Calculated properties

Compound  Space group  System  Functional  Remark  Result
Sc2AsSe(11-20) surface  R-3m  9.5 Å film  DFT (LDA)  doubtful: it includes the strain energy of another functional's geometry  E_surf 1.3 J/m2
TiVInC  P-3m1  tin-for-indium substitution (Sn_{In}), 1 in 8  DFT-PBEsol  -  ΔE_sub -0.2 eV
Y4AsP2Se  P2/m  sulfur-for-selenium substitution (S_{Se}), 1 in 4  DFT (r2SCAN)  -  density of states within about 0.4 eV of the Fermi energy 0.222 states/eV per atom
Nb7Rh  R-3m  neutral rhodium-on-niobium antisite (Rh_{Nb}) (site 1 of 3), 32-atom cell  hybrid DFT (HSE06)  -  density of states within about 0.4 eV of the Fermi energy 0.686 states/eV per atom
HfTi2Al4(101) surface  I4/mmm  8.3 Å film  hybrid DFT (HSE06)  -  work function φ 4.4 eV
HfZr2S3Se3  -  neutral zirconium vacancy (V_{Zr}) (site 2 of 2) in a sheet, 27-atom cell  DFT (LDA)  doubtful  ionization potential 6.5 eV
BeAs2  P21/c  neutral arsenic vacancy (V_{As}) (site 1 of 4), 48-atom cell, As-rich  hybrid DFT (HSE06)  doubtful: it includes the strain energy of another functional's geometry  defect formation enthalpy ΔH_f 3.3 eV
Hf4FeGa  P4/mcc  -  TASK  -  density of states within about 0.4 eV of the Fermi energy 0.822 states/eV per atom
Pb3Se2Te(10-10) surface  P-3m1  11.4 Å film  r²SCAN+rVV10  -  calculated E_g 1.1 eV
Mo5WSi2  P-4m2  -  DFT-PBEsol  -  volume per atom 14 Å^3/atom
Mo2Ir3Rh3  P-6m2  platinum-for-iridium substitution (Pt_{Ir}), 1 in 9  hybrid DFT (HSE06)  -  density of states within about 0.4 eV of the Fermi energy 0.598 states/eV per atom
Y3CoAl3Sn2  P-62m  -  DFT-PBEsol  -  enthalpy of formation -0.7 eV atom⁻¹
BiSb3SeTe5  Cm  -  PET-OMAD-S+D3(BJ) (machine-learned potential)  -  volume per atom 29 Å^3/atom
Cd3ZnS2Te2  P3m1  (11-20) surface, 6.4 Å film  N12-SX  -  electron affinity χ 3.3 eV
Nb5Se4(001) surface  I4/m  3.4 Å film  DFT-PBEsol  -  E_surf 1.6 J/m2
Ca2Pd4Ge3Si  P-4m2  -  HISS  -  density of states within about 0.4 eV of the Fermi energy 0.337 states/eV per atom
2H-niobium(IV) telluride  -  two-dimensional (2D) nanosheet, 1 layer  r²SCAN+rVV10  -  work function φ 5.2 eV
Ba2HfSe4  P21/m  -  DFT (r2SCAN)  -  enthalpy of formation -2.0 eV atom⁻¹
CuSiAsS(11-20) surface  R3m  9.4 Å film  DFT (LDA)  -  ionization potential 5.3 eV
CN  Pnnm  (010) surface, 10.6 Å film  hybrid DFT (HSE06)  -  calculated E_g 0.0 eV
Rh2Sn3  P63/mmc  -  hybrid DFT (HSE06)  -  density of states within about 0.2 eV of the Fermi energy 0.299 states/eV per atom
MgRh2NiC  P4/mmm  Ag substituting for Rh, 1 in 12  DFT (r2SCAN)  -  density of states within about 0.4 eV of the Fermi energy 0.390 states/eV per atom
Si6C5Ge  Pm  boron-for-carbon substitution (B_{C}) (site 3 of 5), 1 in 10  GFN1-xTB (tight binding)  -  density of states within about 0.4 eV of the Fermi energy 0.068 states/eV per atom
In2GaP2As(100) surface  I-4m2  8.2 Å film  TPSS  -  calculated E_g^dir 1.157 eV
strontium hexafluorogermanate(110) surface  Fm-3m  14.9 Å film  hybrid DFT (HSE06)  -  electron affinity χ 2.5 eV
La14YAl  P4/mmm  -  DFT (r2SCAN)  -  unit-cell parameter a 7.362 Å; unit cell dimension c 10.33 Å
LaPd4Sn2(101) surface  I4/mcm  14.6 Å film  WC  -  work function φ 3.9 eV
MnFe2PdNi2(110) surface  P4/mmm  3.7 Å film  DFT-PBEsol  -  calculated E_g 0.0 eV
CoTeBr  Cm  -  PBEsol+DMFT  -  largest lasting magnetic moment of any d shell in the paramagnetic regime 0.038 μB; largest instantaneous d-shell magnetic moment 1.361 μB
3R-copper indium oxide  -  phosphorus-for-oxygen substitution (P_{O}), 1 in 14  r²SCAN+rVV10  -  total spin moment per cell 1 μB; highest spin moment of any atom 0.112 μB
Ba2Ag4Sn3Bi  P-4m2  neutral silver-on-tin antisite (Ag_{Sn}) (5-fold site), 30-atom cell  r²SCAN+SOC  -  density of states within about 0.4 eV of the Fermi energy 0.423 states/eV per atom
Pd6InBi2  -  (10-10) film, about 13 Å thick (on the ordered crystal's own axes), with Ag for the outermost Pd  SCAN+rVV10  -  work function φ 4.4 eV